Calculated properties

cadmium mercury zinc telluride (CdHg2ZnTe4) in Pmm2, #25, uniaxial strain ∥ [001]: +2.4% | PBE | calculated band gap 0.00 eV